First-principles data

| formula | space group | functional | energy of formation [eV per atom] |
|---|---|---|---|
| Tl2PtF6 | P-3m1, #164 | DFT-r2SCAN | -1.9 |
| Sr2CaH6 | P-62m, #189 | DFT-r2SCAN | -0.7 |